First-principles data

RPBE//r²SCAN+rVV10 run on initially clean rutile TiO2(110) with 1.7 O atoms per nm² each replaced by 2 Br atoms, 1.15 nm² cell (remark: a rebuilt layer, which a real surface needn't reach; sensitive to the slab's thickness) finished: modification-induced vacuum level shift, measured against the potential deep inside the slab = 0.62 eV
r²SCAN+rVV10 run on fluorinated MgO(111) with 13.1 bridging F atoms per nm², in which 1.1 O atoms per nm² are then each replaced by 2 F, 0.92 nm² cell (remark: a rebuilt layer, which a real surface needn't reach) finished: modification-induced vacuum level shift, measured against the potential deep inside the slab = 1.22 eV
rev-vdW-DF2//r²SCAN+rVV10 run on initially bare AlN(10-10), after adsorbing 2.2 HCl per nm², 0.93 nm² cell finished: modification-induced vacuum level shift, measured against the potential deep inside the slab = 0.92 eV
HSE06//r²SCAN+rVV10 run on hydroxylated bixbyite In2O3(111), with 3.4 bridging OH per nm², after replacing 2.3 OH per nm² by Br, 1.78 nm² cell finished: modification-induced vacuum level shift, measured against the potential deep inside the slab = 1.31 eV
HSE06//r²SCAN+rVV10 run on hydroxylated monoclinic ZrO2(-111), with 4.5 bridging OH per nm², after replacing 3.0 OH per nm² by Cl, 1.33 nm² cell finished: modification-induced vacuum level shift, measured against the potential deep inside the slab = 1.08 eV
rev-vdW-DF2//r²SCAN+rVV10 run on 1L-MoS2 after adsorption of 11.5 H/nm², 1.40 nm² cell (remark: a rebuilt layer, which a real surface needn't reach) finished: modification-induced vacuum level shift, measured against the potential deep inside the slab = -0.39 eV
HSE06//r²SCAN+rVV10 run on a rearranged form of amorphous Si3N4 with NH2 and NH, after replacing 1.7 NH2 per nm² by F, 1.16 nm² cell (remark: one patch of a glass that a learned potential made) finished: modification-induced vacuum level shift, measured against the potential deep inside the slab = 0.44 eV
r²SCAN+rVV10 run on Si(111), with one Cl on each top Si atom, after adsorbing 5.2 Cl per nm², 1.15 nm² cell (remark: a rebuilt layer, which a real surface needn't reach; this method missed its lab check on level shifts) finished: modification-induced vacuum level shift, measured against the potential deep inside the slab = 0.08 eV
r²SCAN+rVV10 run on a rearranged form of amorphous SiO2 with OH, after adsorbing 4.1 HCl per nm², 1.45 nm² cell (remark: a rebuilt layer, which a real surface needn't reach; one patch of a glass that a learned potential made) finished: modification-induced vacuum level shift, measured against the potential deep inside the slab = 0.54 eV
HSE06//r²SCAN+rVV10 run on initially bare wurtzite ZnO(10-10), after adsorbing 4.5 H per nm², 1.34 nm² cell finished: modification-induced vacuum level shift, measured against the potential deep inside the slab = -0.63 eV
rev-vdW-DF2//r²SCAN+rVV10 run on rearranged bare monoclinic HfO2(001) after replacement of 0.9 O/nm² with 2 Cl each, 1.05 nm² cell finished: modification-induced vacuum level shift, measured against the potential deep inside the slab = 0.30 eV
HSE06//r²SCAN+rVV10 run on Si0.5Ge0.5(100)-(2×1), with one Cl on each dimer atom, after replacing 1.6 Cl per nm² by F, 1.23 nm² cell (remark: one random arrangement of the alloy; r2SCAN+rVV10 missed its lab check on level shifts) finished: modification-induced vacuum level shift, measured against the potential deep inside the slab = 0.15 eV
r²SCAN+rVV10 run on β-Ga2O3(010) prehydroxylated to 5.8 terminal and 5.8 bridging OH per nm² and then modified by exchanging 11.6 OH per nm² for Cl, 1.37 nm² cell (remark: a rebuilt layer, which a real surface needn't reach) finished: modification-induced vacuum level shift, measured against the potential deep inside the slab = 1.56 eV
rev-vdW-DF2//r²SCAN+rVV10 run on initially bare amorphous Al2O3, after adsorbing 9.9 HF per nm², 1.11 nm² cell (remark: a rebuilt layer, which a real surface needn't reach; one patch of a glass that a learned potential made; the slab may be too thin) finished: modification-induced vacuum level shift, measured against the potential deep inside the slab = 0.07 eV
HSE06//r²SCAN+rVV10 run on initially bare Ge(100), with buckled dimers (p(2×2)), after adsorbing 4.7 HCl per nm², 1.28 nm² cell (remark: a rebuilt layer, which a real surface needn't reach; r2SCAN+rVV10 missed its lab check on level shifts) finished: modification-induced vacuum level shift, measured against the potential deep inside the slab = 1.11 eV
rev-vdW-DF2//r²SCAN+rVV10 run on (0001) surface of GaN, three quarters of its topmost gallium atoms capped by OH and the remainder by H2O, following adsorption of 5.7 HF per square nanometer, 1.05 nm² cell (remark: a rebuilt layer, which a real surface needn't reach; the polar slab has an unscreened field; the starting surface has a lower form) finished: modification-induced vacuum level shift, measured against the potential deep inside the slab = 0.50 eV